First-principles data

r²SCAN+rVV10 with HSE06 band edges predicts that Mn on Mg's site in Mg3CdTe4 (P-43m) (an ordered alloy) (remark: a charge may not be stable; a further charge may be stable; this method missed its lab check) has a highest stable charge of 1 e and a lowest stable charge of 0.00 e.
r²SCAN+rVV10//rev-vdW-DF2 predicts that the decomposition of adsorbed SiHCl3 to adsorbed SiHCl2 and adsorbed Cl on silicon-terminated C54 TiSi2(111) with 5.9 preadsorbed iodine atoms per square nanometer (supercell area of 1.36 nm²) (remark: the same calculation in rev-vdW-DF2 missed its lab check on clean surfaces' barriers; the surface itself rearranges; an adsorbed state may be short-lived; the layer has a lower arrangement that the search missed; only an estimate, as no saddle converged) has a reverse activation barrier from the separately adsorbed products of 1.54 eV.
RPBE at r²SCAN's lattice predicts that a nearest-neighbor S_N–Ca_Ga pair in GaN (charge 0, C3v symmetry, local vibrational mode: the 2nd highest of 2, mainly a stretch of Ga-S, degenerate, in a phonon gap) (remark: its lab check passed, but had no case like this) has a harmonic wavenumber of 407 cm-1.
r²SCAN+rVV10 predicts that Pca2₁ ZrO2 with 6.25% La on cation sites, compensated by vacancies on 1.56% of O sites ((001) thin film, in-plane biaxial strain -2%, one Zr30La2O63 quasirandom supercell, homogeneous ferroelectric switching along the Pbcm path in which O²⁻ penetrates the cation planes) has a mean travel of the anions relative to the cations of 0.688 Å and an effective charge of an anion over its travel of -1.97 e.
PBEsol on HSE06 geometries gives a nearest-neighbor Ge_Zr–Ge_Zr pair in monoclinic ZrO2 (charge -1, spin 1/2, about C1 symmetry, nucleus: Ge with 5 O at 1.85 to 1.97 Å, part of the defect, 4.15 Å from the atom with the most spin) (remark: this charge is never the stable one) a quadrupole coupling eQVzz/h of ⁷³Ge of -24.4 MHz and a net spin on the atom (in its Voronoi cell) of 0.002 electrons.
rev-vdW-DF2 with HSE06 band edges predicts that a Ru_Al center in Ga7AlAs8 (No. 216) (atomically ordered alloy, each species in equilibrium with its pure elemental phase) (remark: not checked against measurements) has a formation energy with Fermi level in mid gap of 2.59 eV and a most stable charge with Fermi level in mid gap of 1 e.
r2SCAN gives an O atom (bonded to 1 In and 2 Ga; 3.20 Å from the defect) at an O vacancy holding one H (charge +1; as H on metal; the missing O was bonded to 1 In and 2 Ga; nearest metals Ga at 1.6 Å, Ga at 2.0 Å, In at 2.5 Å, Ga at 3.3 Å and Ga at 3.6 Å) in amorphous In-Ga oxide (In:Ga = 1:5) (remark: such values missed their lab check; a learned potential made the glass) a quadrupole coupling C_Q of ¹⁷O of 4.27 MHz and a field-gradient asymmetry η of 0.85.
LAK on r²SCAN geometries predicts that an O atom (bonded to 1 In and 3 Zn; 3.63 Å from the defect) at interstitial H (charge -1; as a hydroxyl; nearest metals Zn at 2.5 Å, Zn at 2.6 Å, Zn at 2.7 Å, In at 2.9 Å and Zn at 3.2 Å) in non-crystalline In-Zn oxide of metal composition In:Zn = 1:1 (remark: such values missed their lab check; a learned potential made the glass; it may ionize in a larger cell; metals trap two of the electrons, and in HSE06 such forms are almost never as stable as charge +1) has a quadrupole coupling C_Q of ¹⁷O of 3.14 MHz.
PBEsol gives randomly placed Pd atoms on Al sites in Al (Fm-3m) (12.0 per 100 lattice sites) a typical distance from Pd to the nearest Pd of 3.03 Å, a typical distance from Pd to the nearest Al of 2.69 Å and a typical distance from Al to the nearest Al of 2.76 Å.
r²SCAN+rVV10 predicts that a top In atom (originally bonded to 6 F) carrying 1 tfac (the surface has 1 F fewer; tfac = trifluoroacetylacetonate) on InF3(01-12) (1.17 nm² cell) has a Bader charge of the In atom of 2.21 e, a total Bader charge of the ligands of -0.65 e, an outward displacement of the In atom of -0.01 Å, a length of the In atom's shortest bond to the surface of 2.05 Å and a number of the In atom's remaining bonds to the surface of 5.
LAK ΔSCF on r²SCAN geometries predicts that an O atom (neighbours Zn at 1.92 Å (which has 3 O), Zn at 1.98 Å (4 O), In at 2.15 Å (6 O); 2.23 Å from the defect) at an O vacancy with one H 3.9 Å away (charge -1; as H on metal; the missing O was bonded to 1 In and 3 Zn; the metals nearest to the vacant site are Zn at 1.5 Å, Zn at 1.7 Å, Zn at 1.8 Å, Zn at 2.6 Å and Zn at 2.9 Å) in amorphous In-Zn oxide (In:Zn = 1:3) (remark: not checked against measurements; a learned potential made the glass; metals trap two of the electrons, and in HSE06 such forms are almost never as stable as charge +1; without the cell's charged background, about 0.2 eV higher per unit of positive charge) has a core-level O 1s binding-energy shift (relative to its element's mean in the defect-free film) of -0.74 eV.
RPBE predicts that Hf diffusion in bulk Rh (remark: the same calculation in r2SCAN missed its lab check) has an activation energy including any defect formation of 3.28 eV.